Calculated properties

Task: estimate the r²SCAN+D4 result for ScOBr [Pmmn].
Answer: density 3.83 g/cm³ and energy above competing phases -32 meV/atom